Simulation summary

We ran HSE06+D3(BJ)//r²SCAN+rVV10 on one adsorbed W atom on the bare (110) surface of InP (not restricted to non-reactive adsorption) (remark: the same calculation in r2SCAN+rVV10 missed its lab check; it reacts with the surface, and a lower structure may well be missing) and found that its adatom adsorption energy vs. free atom, sign chosen so that positive means bound is 5.01 eV.

When the initial uptake of tricarbonyl(trimethylenemethane)ruthenium after the inhibitor acetic acid (100 Pa; a layer with a one-molecule gap in each cell wherever it stays) on Cu with native oxide, represented by Cu$_2$O(100) bearing 5.6 bridging OH/nm², compared to a-SiO$_2$ bearing 4.1 OH/nm² (precursor supplied at 10 Pa) is calculated with transition-state theory on rev-vdW-DF2//r²SCAN+rVV10 (no better than guessing on published processes) (remark: this method missed its lab check on sticking probabilities; first steps on ideal surfaces, not a film's selectivity; one patch of a glass that a learned potential made; the limits are for a further step that takes 1 s or no time; the reference surface relaxed to a lower form; the slab has a lower form; this approach missed its lab check on selectivity; uptake on oxidised Cu is rough), the lower limit of log10 of the uptake rate on oxidized Cu over that on SiO$_2$ at 150 °C is -9.6 and the upper end of the estimated range of log10 of the oxidized Cu to SiO$_2$ uptake rate ratio at 150 °C is -6.4.

We ran r²SCAN+rVV10 on a Si atom (in Cl2HSi; bonded to H and 2 Cl, and to O of the surface) of reacted SiHCl3 (split into Cl2H2OSi (with OH from the slab, with no bond to the surface) and Cl (on Si)) on Si(100)-(2×1):H,OH with one of each on every dimer and all OH along the same edge of the row (adsorbed at an areal density of 0.85/nm²) (remark: other products may be lower) and found that its Si–H bond length is 1.47 Å, its length of the shortest silicon–chlorine bond is 2.04 Å, its largest bonded Si–Cl distance is 2.06 Å, its adsorbate–surface Si–O bond length is 1.61 Å and its height h above the top non-H atom of the adsorbate-free slab is 2.7 Å.

We ran r²SCAN+rVV10 on one Pt adatom on strained Cu(100) (ε$_{xx}$ = ε$_{yy}$ = +1.5%) (remark: this method missed its lab check on metal adatoms) and found that its energy change on adsorbing an isolated atom on the surface (negative if bound) is -5.461 eV.

When tetragonal (P42/nmc) HfO2 with Al on 3.12% of the cation sites, Sc on 3.12% of the cation sites and compensating vacancies on 1.56% of the O sites (stress-free, one quasi-random Hf30AlScO63 cell) is calculated with DFT (LDA) (remark: the same calculation in r2SCAN+rVV10 missed its lab check; the tetragonal cell is distorted, and is tetragonal only on average), the energy difference from the polar Pca2_1 phase, E − E(Pca2_1) is 22.6 meV per formula unit.

When HfPdGa (P$\bar{6}$2c) (r2SCAN-relaxed structure) is calculated with r²SCAN + Boltzmann transport with a constant mean free path (remark: not checked against measurements), the transverse ordinary magnetoresistance Δρ/ρ$_0$ (three-axis mean, B × mean free path = 100 T·nm) is 2.1 %, the transverse ordinary magnetoresistance Δρ/ρ$_0$ (three-axis mean, B × mean free path = 1000 T·nm) is 55 %, the ordinary (orbital) longitudinal magnetoresistance averaged over three axes at a field–mean-free-path product of 100 T nm is 1.1 % and the ordinary (orbital) longitudinal magnetoresistance averaged over three axes at a field–mean-free-path product of 1000 T nm is 28 %.

When a free-standing Hf$_{0.5}$Zr$_{0.5}$O$_2$ slab (parent phase: polar orthorhombic Pca21, orientation: (010), cation layers: 12) (polar axis: c, ordering: alternate Hf and Zr planes, adsorbates: none) is calculated with r²SCAN+rVV10 (remark: not checked against measurements; the k-mesh can miss a band edge), the ionization energy averaged over both surfaces is 7.39 eV, the electron affinity averaged over both surfaces is 3.21 eV and the calculated E$_{gap}$ (counting any surface states) is 4.19 eV.

When gaseous BMeBr2⁺ (doublet, cation of: dibromo(methyl)borane) is calculated with ωB97X-D3(BJ), the Hirshfeld partial charge on boron is 0.22 e, the total Hirshfeld charge of the methyl group is 0.12 e, the charge on each bromine atom by Hirshfeld partitioning is 0.33 e, the integrated spin density on the B atom (Hirshfeld partitioning) is 0.02, the sum of Hirshfeld atomic spin populations over the methyl ligand is 0.00 and the Hirshfeld spin population ρ$_{spin}$ of each Br is 0.49.

We ran hybrid DFT (HSE06) on a Zn interstitial defect in greenockite (CdS) (remark: a further charge may be stable; a lower state may be missing; this method missed its lab check) and found that its highest stable charge state is 2 e and its lowest stable net charge is 0.00 e.

We ran r²SCAN+rVV10 on MoOCl$_4$ on clean Co(0001) (molecular adsorption, coverage 1.19 nm⁻²) (remark: at best metastable, as a reacted form is lower in r2SCAN+rVV10) and found that its shortest Mo(adsorbate)-Co(surface) bond length is 2.44 Å, its shortest Cl(adsorbate)-Co(surface) bond length is 2.35 Å, its shortest O(adsorbate)-Co(surface) bond length is 1.97 Å, its largest-magnitude change in Mo-Cl bond length on adsorption (signed) is 0.375 Å and its largest-magnitude change in Mo-O bond length on adsorption (signed) is 0.268 Å.

We ran self-consistent HSE06 on r²SCAN+rVV10 geometries on a wurtzite GaN(0001) capacitor with short-circuited Al(111) electrodes (8 cation planes thick, fcc Al strained to fit the film, single domain) (remark: not checked against measurements; an electrode reconstructed; an interface reacted; sensitive to the k-mesh; a hybrid is unreliable in the metal) and found that its internal electric field along the film normal (positive along the polarization) is 1.2 MV/cm.

We ran ωB97M-V//PBE0-D3(BJ) on the gas-phase reaction WO2(OEt)2 → WO2(OEt) + OEt (remark: not checked against measurements) and found that its ΔH$_{diss}$(298 K) of the bond is 434.7 kJ/mol, its Gibbs free energy change of the reaction at 298 K and 1 bar is 378 kJ/mol, its Gibbs free energy change of the reaction at 500 K and 1 bar is 337 kJ/mol and its Gibbs free energy change of the reaction at 700 K and 1 bar is 297 kJ/mol.

When the aqueous cleavage of the Si-Si bond of SiH2F-SiH3 (a cluster model of silicon) by F⁻ (3 further explicit waters, etchant at 1 mol/L, associative path) is calculated with DLPNO-CCSD(T)/CBS//B3LYP-D4 plus ωB97M-V/SMD solvation (remark: this method missed its lab check), the ΔG of the reactant complex vs. separated reactants (25 °C) is 28.6 kJ/mol, the free-energy difference at 25 °C (first intermediate, an adduct, minus separated reactants) is 5.9 kJ/mol, the ΔG(TS2, Si–Si cleavage) vs. separated reactants at 25 °C is 61.6 kJ/mol, the relative Gibbs energy ΔG of INT2 (bond cleaved, incoming group bound to the central atom, 25 °C, separated reactants as zero) is 55.3 kJ/mol, the Gibbs free energy of intermediate 3 (bond cleaved, new group on the central atom) relative to the separated reactants at 25 °C is 53.5 kJ/mol and the Gibbs energy ΔG of the 2-fold H-transfer transition state TS4 referenced to the separate reactants at 25 °C is 63.4 kJ/mol.

When the reaction OSiO* → SiO* + O* on Al-terminated Al3Ti(110) is calculated with harmonic transition-state theory on r²SCAN+rVV10//rev-vdW-DF2 (remark: the same calculation in rev-vdW-DF2 missed its lab check on barriers; the surface itself rearranges), the log10 of the forward rate coefficient in s⁻¹ at 200 °C is 9.2, the log10 of the forward rate coefficient in s⁻¹ at 300 °C is 9.9 and the log10 of the forward rate coefficient in s⁻¹ at 400 °C is 10.5.

When the gas-phase reaction Hf(NHtBu)(NMe2)3 → Hf(NH2)(NMe2)3 + Me2C=CH2 is calculated with transition-state theory on r²SCAN-D4//PBE0-D3(BJ) (remark: not checked against measurements), the log10(k∞/s⁻¹) at 200 °C is -17.8, the log10(k∞/s⁻¹) at 300 °C is -12.4 and the log10(k∞/s⁻¹) at 400 °C is -8.6.

We ran r²SCAN-D4//PBE0-D3(BJ) on the gas-phase reaction TeMePh → TeMe + Ph (remark: not checked against measurements; spin-orbit coupling is treated only roughly) and found that its ΔH$_{diss}$(298 K) of the bond is 243.8 kJ/mol.

We ran r²SCAN+rVV10//rev-vdW-DF2 on the reaction Al(N(CH3)2)(acac)* → Al(acac)* + N(CH3)2* on Al-terminated θ-CuAl2(001) (acac: acetylacetonate) (remark: the same calculation in rev-vdW-DF2 missed its lab check) and found that its activation energy from the adsorbed reactant is 1.01 eV.

We ran scalar-relativistic ωB97M-V on the isolated neutral Li–Hg diatomic system (most stable electronic state found, E = 0 for the dissociated atoms) (remark: not checked against measurements) and found that its potential energy of interaction with the atoms 0.4 Å apart is 765.4 eV, its potential energy of interaction with the atoms 0.45 Å apart is 551.5 eV, its potential energy of interaction with the atoms 0.5 Å apart is 406.5 eV, its potential energy of interaction with the atoms 0.6 Å apart is 234.6 eV, its potential energy of interaction with the atoms 0.7 Å apart is 143.8 eV and its potential energy of interaction with the atoms 0.8 Å apart is 91.34 eV.

When an O atom (in C2H4O; bonded to C, and to Si of the surface; accepting an H bond from O) of reacted MeCHO (inserted into a surface Si-O bond) on amorphous SiO2 with 4.1 OH per nm² (coverage 0.69 per nm²) is calculated with r²SCAN ΔSCF on r²SCAN+rVV10 geometries (remark: not checked against measurements; one small patch, and a learned potential made the glass; the surface is metastable, as it has a lower form; other products may be lower), the core-level O 1s binding-energy shift (relative to O bonded to C in gaseous MeCHO) is -0.08 eV, the initial-state part of the O 1s shift (relative to O bonded to C in gaseous MeCHO) is 1.14 eV and the final-state (screening) part of the O 1s shift (relative to O bonded to C in gaseous MeCHO) is -1.22 eV.

When one N atom replacing one O atom in amorphous In-Ga-Zn oxide (In:Ga:Zn atomic ratio 1:1:4) (O site originally coordinated by four Zn atoms at 1.99, 2.03, 2.04 and 2.09 Å) is calculated with hybrid DFT (HSE06) (remark: a learned potential made the glass; not checked against measurements, and a related check on crystals missed; a single hole may be bound too weakly; one site in one model), the correlation energy U is -0.16 eV.

We ran scalar-relativistic r²SCAN on the isolated neutral Y–Hf diatomic system (lowest state found, φ defined by V(r) = (Z_1Z_2e²/4πε_0r)φ(r)) (remark: not checked against measurements) and found that its ratio of the interatomic potential to the unscreened nuclear Coulomb repulsion at 0.35 Å is 0.0821, its ratio of the interatomic potential to the unscreened nuclear Coulomb repulsion at 0.4 Å is 0.0643, its ratio of the interatomic potential to the unscreened nuclear Coulomb repulsion at 0.45 Å is 0.0510, its ratio of the interatomic potential to the unscreened nuclear Coulomb repulsion at 0.5 Å is 0.0403, its ratio of the interatomic potential to the unscreened nuclear Coulomb repulsion at 0.6 Å is 0.0252 and its ratio of the interatomic potential to the unscreened nuclear Coulomb repulsion at 0.7 Å is 0.0166.

When the etch reaction LaF3(s) + 2 CH3OH(g) → LaF(OCH3)2(g) + 2 HF(g) of crystalline LaF$_3$ (P-3c1) is calculated with HSE06-D3(BJ)//r²SCAN+rVV10 (remark: only r2SCAN+rVV10 has a lab check's verdict), the energy of the overall reaction per atom removed is 5.62 eV.

We ran r²SCAN+rVV10 on antipolar orthorhombic (Pbca) HfO$_2$ doped with 12.5 cat.% Er, charge-compensated by oxygen vacancies on 3.12% of the O sites (σ = 0, single SQS configuration, Hf$_{28}$Er$_4$O$_{62}$) and found that its Bader charge of Er (average) is 2.21 e, its Bader charge of Hf (average) is 2.72 e and its Bader charge of O (average) is -1.37 e.

We ran hybrid DFT (HSE06) on Ba on Si's site in 4H-SiC (P63mc) (4H polytype, quasi-cubic (k) Si site, charge -2) (remark: from a small supercell, whose images affect the defect strongly) and found that its on-site spring constant k$_{min}$ of barium in the most compliant direction is 17.5 eV/Å², its on-site force constant of Ba along the intermediate principal axis is 17.5 eV/Å² and its on-site IFC of Ba (stiffest axis) is 20.2 eV/Å².